DFT results

We ran AM05 on ordered Ba2Zn0.5Cd0.5 in Cmmm, orthorhombic (remark: doubtful: it includes the strain energy of another functional's geometry) and found that its formation energy is -0.1 eV/atom.

When ordered ZnS0.25Se0.75 in P3m1, trigonal (-1% isotropic strain within the (0001) plane) is calculated with RS-DDH, the theoretical band gap is 2.7 eV.

We ran r2SCAN on Cd3GeN in Pm-3m, cubic and found that its lowest optical phonon at the zone centre (negative if imaginary) is -36.14 cm⁻¹.

We ran r2SCAN+D4+SOC on FrLi3S2 in P-3m1, trigonal (-1% isotropic strain within the (10-10) plane) and found that its volume is 32 Å³/atom.

We ran HSE06 on InAl3As2SbP in Pm and found that its lowest optical phonon at the zone centre (negative if imaginary) is 49.43 cm⁻¹.

When ordered CuIn0.5Ga0.5Se2 in I-4, tetragonal is calculated with PBEsol, the highest zone-centre vibration of the computed cell is 312.1 cm⁻¹ and the energy of mixing from CuInSe2 and CuGaSe2 in the I-42m structure is -4.387 meV/atom.

We ran LDA on Sc2ZrIn in P4/mmm, tetragonal (+1% isotropic strain within the (001) plane) and found that its lowest optical phonon at the zone centre (negative if imaginary) is 109.3 cm⁻¹.

When ZrSn2S4Se2 in Cm, monoclinic is calculated with r2SCAN+D3(BJ), the volume is 24 Å³/atom.

When Sn3S4Se2 in C2/m, monoclinic is calculated with r2SCAN+D3(BJ), the lattice constant a is 13.84 Å, the lattice constant b is 3.717 Å, the lattice constant c is 8.815 Å, the density is 4.882 g/cm³, the mean distance to the nearest neighbour is 2.591 Å and the β of the conventional cell is 105.6 °.

We ran PBEsol+DMFT on PrNiSi in P4/nmm, tetragonal and found that its largest lasting moment of a d shell in the paramagnet is 0.075 μB, its largest instantaneous moment of a d shell is 1.000 μB and its mass enhancement of the quasiparticles is 1.135.

We ran r2SCAN on Hf4RhIn in P4/mmm, tetragonal (-2.4% isotropic strain within the (001) plane) and found that its density of states within about 0.2 eV of the Fermi level is 0.627 states/eV per atom, its energy relative to the unstrained cell is 7.611 meV/atom and its mean in-plane stress, positive in tension is -2.415 GPa.

We ran PBEsol on CsCl2 in C2/m, monoclinic and found that its lowest optical phonon at the zone centre (negative if imaginary) is 20.26 cm⁻¹, its mean electronic relative permittivity is 3.216 and its long-wavelength refractive index (mean over directions) is 1.793.

When Y6InBiO2 in Fm-3m, cubic is calculated with HSE06, the volume is 22 Å³/atom.

We ran PBEsol on TaPd in P4/nmm, tetragonal (-0.8% [100] uniaxial strain) (remark: without LO-TO splitting) and found that its highest zone-center phonon frequency is 197 cm-1.

When SrCaF4 in I41/amd is calculated with optB86b-vdW (remark: doubtful: it includes the strain energy of another functional's geometry), the formation energy is -4.1 eV/atom.

When ScSb3Se4Te2 in Pm, monoclinic is calculated with PET-OMat-S+D3(BJ) (machine-learned potential), the bulk modulus is 37 GPa.

When Pt2Mo-type VNi2 (-1.6% isotropic strain within the (001) plane) is calculated with optB88-vdW, the density of states within about 0.2 eV of the Fermi level is 0.830 states/eV per atom and the mean Fermi velocity is 3.605 10⁵ m/s.

When ZrSe5 in Cmcm (-2.4% uniaxial strain along [001]) is calculated with optB86b-vdW, the volume is 26 Å³/atom.

When Zr3Se4Te2 in P-3m1, trigonal (cell parameters taken from Sn3Se4Te2) is calculated with HSE06, the theoretical smallest direct gap is 0.718 eV.

We ran HSE06+BSE on KCN in Pmmn, orthorhombic (under +4.5% shear between [001] and [100]) and found that its binding energy of the lowest direct exciton is 3.238 eV, its energy of the lowest bright exciton is 3.869 eV and its refractive index at 589 nm with excitons is 1.554. When unstrained KCN (Fm-3m) is measured, the refractive index is 1.41 (single crystal, at 589 nm, 298 K).

When La2InTe in P4/mmm, tetragonal is calculated with HISS, the elastic constant C44 is 15.76 GPa.

We ran HSE06 on Rh2Cd3In in Fmmm, orthorhombic and found that its formation energy is -0.4 eV/atom.

When YScIn2N4 in C2/m, monoclinic (-1.2% isotropic strain within the (001) plane) is calculated with HSE06, the theoretical smallest direct gap is 3.148 eV.

We ran HSE06 on rhombohedral LaGaO3 in R-3c, rhombohedral and found that its density is 7.258 g/cm³, its mean distance to the nearest neighbour is 2.062 Å, its lattice constant a is 5.526 Å, its lattice constant c is 13.32 Å and its mean distance from Ga to its 6 nearest neighbours is 1.975 Å. Measurements on it find a = 5.543, c = 13.437 Å (trigonal). Measurements on LaGaO3 (perovskite, Pnma) find a density of 7.208 g/cm³ (from unit-cell volume).